{"formula": "low-density amorphous InGaZnO₄ (5.24 g/cm³)", "case": "O atom (bonded to 1 In and 2 Zn at 1.87 to 2.09 Å), defect-free quenched configuration #1", "xc": "r2SCAN meta-GGA", "remark": "such values missed their lab check; a learned potential made the glass", "quadrupole coupling C_Q of ¹⁷O [MHz]": 5.44, "field-gradient asymmetry η": 0.67}